We ran ωB97X-D3(BJ) on gaseous ReH2 (name: rhenium dihydride) (remark: a ground state's spin is unsure) and found that its ZPE is 0.254 eV.

We ran HSE06-D3//r²SCAN+rVV10 on CF<sub>3</sub>COOH adsorbed on an amorphous SiO<sub>2</sub> surface with 2.1 –OTMS and 2.1 OH per nm² (coverage 0.69 per nm², reacted: C3H4O2F3 (with CH3 from the surface, on Si)) (remark: not checked against measurements; one small patch, and a learned potential made the glass; the surface is metastable, as it has a lower form; other products may be lower) and found that its reactive adsorption energy relative to the gas-phase molecule (negative = exothermic) is -1.61 eV.

When the reaction [C4H7O]* + Ru(tmm)(CO)3 → [C4H7O]Ru(tmm)(CO)2* + CO (Ru(tmm)(CO)3 = tricarbonyl(trimethylenemethane)ruthenium) at a full inhibitor layer of butanal (bound by butanal → C4H7O* + ½ H2; 5.6 per nm²), less one molecule per cell, on clean (100)-oriented TiN surface (1.78 nm² surface unit cell) is calculated with r²SCAN+rVV10 (remark: not checked against measurements; from a constrained structure, not a true saddle), the E<sub>TS</sub> − E(separated reactants) is 1.76 eV and the activation barrier relative to the adsorbed state is 2.34 eV.

When the etch step (*Ge)SiCl3 + HCl(g) → *GeH + SiCl4(g) (HCl breaking the last Si-Ge back bond; once the site has reacted with 2 Cl2; Ge in place of two of the site's Si neighbours) on Si(100)-(2×1), with one Cl on each dimer atom (1.18 nm² cell) is calculated with r²SCAN+rVV10 (remark: this method missed its lab check on barriers; a higher saddle may lie on the way; a lower path may exist; includes the strain of a crowded layer; other bonds change too), the activation barrier from an intermediate is 2.36 eV, the transition-state energy vs. reactants at infinite separation is 0.37 eV and the reverse activation barrier relative to the adsorbed products is 3.43 eV.

When Ir replacing Zr (Ir<sub>Zr</sub>) in monoclinic ZrO<sub>2</sub> is calculated with r²SCAN with HSE06 band edges, the 0–0 transition energy for hole capture starting from charge state -1 is 2.65 eV, the lattice relaxation energy for hole capture by the -1 charge state is 0.78 eV, the avg. phonon energy (h⁺ capture at q = -1) is 64 meV, the lower bound to the Huang-Rhys S factor for hole capture at a centre in charge state -1 is 12.2, the classical activation energy for non-radiative capture of a hole by the defect with charge -1 is 1.11 eV and the PL band width W(300 K) for hole capture by the -1 state is 0.57 eV.

When the reaction TaCp(CO)4* → TaCp(CO)3* + CO* on Al-terminated Al3Ta(110) is calculated with harmonic transition-state theory on rev-vdW-DF2 (remark: this method missed its lab check on barriers), the lg(k<sub>fwd</sub>/s⁻¹) at 200 °C is 8.8, the lg(k<sub>fwd</sub>/s⁻¹) at 300 °C is 9.3, the lg(k<sub>fwd</sub>/s⁻¹) at 400 °C is 9.6, the log10 of the site-normalized backward rate constant in s⁻¹ at unit coverages, 300 °C is -0.1 and the log10 of the reactive sticking probability at 300 °C is -2.0.

We ran r²SCAN+rVV10 on a short-circuited Pt(111)/wurtzite AlN(0001)/Pt(111) capacitor (single-domain slab with 16 cation planes, fcc platinum strained to fit it, atomically abrupt interfaces, plane 1 at the tail end of the polarization vector) (remark: not checked against measurements; an electrode reconstructed) and found that its local cation–anion polar displacement normal to the interface at cation plane 13 is 0.59 angstrom, its local cation–anion polar displacement normal to the interface at cation plane 14 is 0.59 angstrom, its local cation–anion polar displacement normal to the interface at cation plane 15 is 0.59 angstrom and its local cation–anion polar displacement normal to the interface at cation plane 16 is 0.63 angstrom.

When interstitial hydrogen in amorphous indium zinc oxide (In:Zn = 5:1) (174-atom model no. 6) is calculated with DD-PBE0 (remark: a learned potential made the glass; the activation energy is too high, to judge by measurements), the E<sub>m</sub> (long-range, from the deepest site), q = +1 is 1.29 eV.

We ran ωB97M-V//ωB97X-D3(BJ) on Cl⁻ production by DEA to gas-phase SiCl<sub>3</sub>(NH<sub>2</sub>) with SiCl<sub>2</sub>(NH<sub>2</sub>) as the neutral fragment (remark: not checked against measurements) and found that its thermochemical threshold at 0 K is 1.25 eV.

When the etch step CHF3(g) → CHF2 (on 1 O and 1 Ti) + F (on 1 Ti) (CHF3 breaking its C-F bond) on bare anatase TiO<sub>2</sub>(101) surface (surface unit cell of 1.16 nm²) is calculated with r²SCAN+rVV10, the ZPE correction to the activation energy from the adsorbed state is -0.05 eV, the change in zero-point energy from the separated reactants to the transition state is -0.03 eV, the ZPE correction to E<sub>ads</sub> before reaction is 0.02 eV and the zero-point contribution to the reaction energy, referenced to the separated reactants and taken to the product is 0.01 eV.

When an ordered monolayer of the phosphonic acid C6H7O3P (R-PO(OH)2 → RPO3H* + H*, R = phenyl, H* on a surface anion) on bare Cu2O(111) is calculated with BEEF-vdW on rev-vdW-DF2 geometries (remark: this kind of calculation missed its lab check; a non-stoichiometric surface may be more stable; at one density or more, not every molecule is bonded to the surface; at one density or more, protons moved, so the layer isn't quite the equation's product; at one density or more, includes a rearrangement of the surface), the packing density with the lower energy per molecule (3.23 vs. 4.84) is 3.23 molecules/nm².

When an isolated In⁰–Ir⁰ atom pair (lowest-energy state found, separate α and β spatial orbitals) is calculated with scalar-relativistic r²SCAN, the excess of α over β electrons at an interatomic distance of 0.4 Å is 2, the excess of α over β electrons at an interatomic distance of 0.6 Å is 0.00, the excess of α over β electrons at an interatomic distance of 0.7 Å is 0.00, the excess of α over β electrons at an interatomic distance of 0.8 Å is 0.00, the excess of α over β electrons at an interatomic distance of 0.9 Å is 0.00 and the excess of α over β electrons at an interatomic distance of 1 Å is 0.00.

When the perovskite phase of KTaO<sub>3</sub> ((001) film at +3% biaxial strain, space group Amm2) is calculated with r²SCAN+rVV10 (remark: not checked against measurements), the ΔE<sub>strain</sub> relative to the unstrained structure is 112.3 meV per formula unit and the in-plane stress (σ<sub>xx</sub> + σ<sub>yy</sub>)/2 (tensile positive) is 7.5 GPa.

We ran r²SCAN+rVV10 on tetrakis(dimethylamido)hafnium adsorbed on a full inhibitor layer of acetic acid (bound by AcOH + OH* → C2H3O2* + H2O; 4.1 per nm²), less one molecule per cell, on amorphous MoO<sub>3</sub>, OH coverage 4.1 nm⁻² (native MoOx model) (1.46 nm² surface unit cell) (remark: not checked against measurements; a structure isn't fully relaxed; its electronic state is in doubt; one patch of a glass that a learned potential made; the reference layer relaxed to a lower form) and found that its adsorption energy of the intact molecule, negative when bound is -1.85 eV.

We ran PBE0-D3(BJ)//ωB97X-D3(BJ) on the formation of the SnF(NH<sub>2</sub>)<sub>2</sub>⁺/F⁻ ion pair in electron collisions with free SnF<sub>2</sub>(NH<sub>2</sub>)<sub>2</sub> molecules (remark: not checked against measurements) and found that its thermochemical threshold at 0 K is 9.07 eV.

When Pca2₁ HfO<sub>2</sub> with 3.12% C on the cation sites (unstressed, one Hf<sub>31</sub>CO<sub>64</sub> SQS, +P to −P along the lowest unconstrained path located, 32 f.u. switched) is calculated with PBEsol (remark: not checked against measurements), the polarization switching barrier is 71.5 meV per formula unit.

When the reaction Si-H + H2 → Si-H + H2 of one molecule with one Si-H bond in hydrogenated amorphous SiC with 42 atomic percent hydrogen (simulated as Si<sub>40</sub>C<sub>44</sub>H<sub>60</sub>) (at one Si–H bond of length 1.49 Å chosen for a low saddle-point energy, with nearest neighbours 1 H and 3 C for the attacked atom and 1 Si for the leaving atom) is calculated with r²SCAN+rVV10 (remark: the glass is a bond-switching model; other bonds change too), the ZPE correction to the barrier measured from the separated reactants (free gas and empty glass) is 0.09 eV.

When an O atom (bonded to 1 In, 1 Ga and 1 Zn at 1.85 to 2.01 Å) in a-InGaZnO<sub>4</sub> at a low density of 5.24 g/cm³ (melt-quench model no. 6, without defects) is calculated with HSE06 on r²SCAN geometries (remark: such values missed their lab check; a learned potential made the glass), the ¹⁷O quadrupole coupling constant (C_Q) is 5.18 MHz.

When rutile TiO2 with 1 Si for Ti in 8 formula units ((110) film clamped to the lattice of IrO2, space group Cm, the ideal rutile cell's axes a ≤ b, single domain at 0 K and fixed strain) is calculated with r²SCAN+rVV10 with PBEsol's Born charges and ε∞ (remark: this method missed its lab check; for one orientation of the dopants; the cell is polar, so this may be a frozen ferroelectric's response; undoped rutile TiO2 comes out much too soft), the orientationally averaged static dielectric constant is 56.8, the static out-of-plane permittivity is 62.0, the total (electronic + ionic) dielectric constant along a is 62.3, the static relative permittivity along the b axis is 62.3 and the static permittivity parallel to the c axis is 45.9.

When the gas-phase dissociative ionization e⁻ + TaO2(OH) → TaO(OH) + O⁺ + 2 e⁻ is calculated with r²SCAN-D4//ωB97X-D3(BJ) (remark: not checked against measurements), the thermochemical threshold at 0 K is 20.52 eV.

We ran HSE06 on C on Al's site in wurtzite AlN (P63mc) (in its lowest form at each charge) (remark: a charge isn't stable at this strain; not checked against measurements) and found that its (0/-1) charge transition level above the VBM at -1.5% hydrostatic volume change is 4.035 eV and its Fermi level above E<sub>V</sub> at which the stable charge state changes between 0 and -1, with -2% biaxial strain in the (001) plane is 4.155 eV.

When the reaction Si-OH + H2O → Si-OH + H2O of one molecule with one Si-OH bond in amorphous SiO<sub>2</sub> (OH/Si = 1/6, modeled as Si<sub>36</sub>O<sub>75</sub>H<sub>6</sub>) (at one 1.61 Å bond selected for a low transition-state energy, attacked Si coordinated by 4 O, leaving O by 1 H and 1 Si, Si–O–H angle 120°) is calculated with rev-vdW-DF2 on r²SCAN+rVV10 geometries (remark: barely checked against measurements; the glass is a bond-switching model; probably about 0.2 eV too low, to judge by coupled cluster on molecules), the transition-state energy relative to the gas-phase molecule and pristine glass is 0.62 eV and the energy barrier relative to the most stable pre-reaction complex at the bond is 1.45 eV.

We ran transition-state theory on HSE06-D3(BJ)//r²SCAN+rVV10 on HfCl4 adsorbed on amorphous WO3 with 4.1 OH per nm² (a model of tungsten's native oxide) (1.46 nm² cell) (remark: not checked against measurements; one patch of a glass that a learned potential made) and found that its Arrhenius parameter E<sub>a</sub> of molecular desorption at 250 °C is 1.29 eV, its common logarithm of k<sub>des</sub> in s⁻¹ for the molecularly adsorbed species leaving intact at 150 °C is 1.9, its common logarithm of k<sub>des</sub> in s⁻¹ for the molecularly adsorbed species leaving intact at 250 °C is 4.9, its common logarithm of k<sub>des</sub> in s⁻¹ for the molecularly adsorbed species leaving intact at 350 °C is 6.8 and its common logarithm of k<sub>des</sub> in s⁻¹ for the molecularly adsorbed species leaving intact at 450 °C is 8.2.

We ran PBE0-D3(BJ)//ωB97X-D3(BJ) on the gas-phase ion-pair formation e⁻ + Ga(MeCp)Me2 → Ga(MeCp)Me⁺ + CH3⁻ + e⁻ (remark: not checked against measurements) and found that its thermochemical threshold at 0 K is 8.36 eV.